Computed values

At the r2SCAN+rVV10 level, a surface Si atom (bonded to H and 2 Si, and to Sn of the adsorbate; 1.5 Å below the adsorbate-free surface's top heavy atom) beside reacted Sn(NMe2)4 (split into C6H19N3Sn (with H from the slab, on Si) and C2H6N (on Si)) on Si(100)(2×1) with 0.5 ML OH and 0.5 ML H paired on each dimer, with OH confined to one side of the row (coverage 0.85 × 10¹⁴ cm⁻²) (remark: other products may be lower) shows a Si–H bond length of 1.50 angstrom, a minimum bond distance r_min(Si–Si) of 2.36 angstrom, an upper end of the Si–Si bond-length range of 2.37 angstrom and a Si–Sn bond length to the adsorbate of 2.63 angstrom.